Calculated properties

Compound; System; Method; eQV_zz/h at the ⁷⁵As nucleus [MHz]; Voronoi spin population of the atom [electrons]
zinc-blende gallium arsenide; Ti_Ga, charge -1, spin 1, about Td symmetry, nucleus: As with 4 Ga at 2.44 to 2.45 Å, 6.21 Å from the atom with the most spin, mean of 12 alike; r²SCAN on HSE06 geometries; -9.16; 0.003